DFT results

We ran GGA-PBEsol on HfZrTi2As2 (hafnium zirconium titanium arsenide) (I4mm) and found that its formation energy is -1.02 eV/atom.